Computed values

cubic vanadium nitride [No. 225], at 9 GPa / GFN1-xTB (tight binding) / K0 184 GPa; vs experiment: VN (B1, Fm-3m): bulk modulus 268 GPa (film on MgO substrate, may not reflect bulk value)
trigonal yttrium orthoaluminate [No. 156] / DFT (PBEsol) / K0 100 GPa; vs experiment: YAlO3 (Pnma): bulk modulus 192 GPa
Nb2AsP [Cc] / MACE-MPA-0 (machine-learned potential) / K0 197 GPa
ZrNbFe2 [Amm2] / PET-OMat-S (machine-learned potential) (remark: doubtful: it relaxed to a cell whose proportions differ from the given one's by over 8%) / K0 112 GPa
SiC [Imm2] / SevenNet-0 (machine-learned potential) / K0 148 GPa; vs experiment: SiC (3C, F-43m): bulk modulus 227 GPa (Raman)
In2ScGaO6 [P-6m2] / r2SCAN meta-GGA / K0 182 GPa
cubic Mg3GaN [No. 221] / r2SCAN meta-GGA / K0 84 GPa
ScAlO3 [R3], R3 order with 50% unlike pairs / SevenNet-0 (machine-learned potential) / K0 195 GPa; vs experiment: ScAlO3 (orthorhombic perovskite, Pnma): bulk modulus 218 GPa (298 K)
CsCl-type LiAg [No. 221] / PET-OMat-S (machine-learned potential) / K0 39 GPa
cubic Ti4Co7Al6 [No. 229] / MACE-MPA-0 (machine-learned potential) / K0 157 GPa
rhombohedral Na4LiF5 [No. 166] / SevenNet-l3i5 (machine-learned potential) / K0 47 GPa
tetragonal Cs2FeCl4 [No. 139] / SevenNet-l3i5 (machine-learned potential) / K0 17 GPa
fcc iron [No. 225] / PET-OMat-S (machine-learned potential) / K0 110 GPa; vs experiment: bulk modulus 127 GPa (fcc, zero-pressure value from linear pressure fit, synchrotron X-ray diffraction)
HfWO5 [Pmma] / PET-MAD-S 1.6 (machine-learned potential) / K0 200 GPa
rhombohedral Y2In2AlN5 [No. 166] / MACE-MPA-0+D3(BJ) (machine-learned potential) / K0 172 GPa
CsCl-type PdAl / DFT (PBEsol) / K0 171 GPa
tetragonal Al2NP [No. 115] / DFT (PBE) / K0 118 GPa
trigonal HfSnTe4 [No. 164] / PBE+D3(BJ) / K0 31 GPa
tetragonal tungsten phosphide [No. 109], on the lattice of TaP / PET-MAD-S 1.6 (machine-learned potential) / K0 165 GPa
NiCuAl5 [Cm] / SevenNet-l3i5 (machine-learned potential) / K0 104 GPa
hexagonal HfNbN2 [No. 187] / SevenNet-l3i5 (machine-learned potential) / K0 249 GPa
wurtzite gallium nitride [No. 186] / AM05 / K0 184 GPa; vs experiment: bulk modulus 195 GPa (wurtzite)
cubic CuAl3 [No. 221] / DFT-LDA / K0 106 GPa
CrTiNbN3 [P3m1] / PET-OMat-S (machine-learned potential) / K0 245 GPa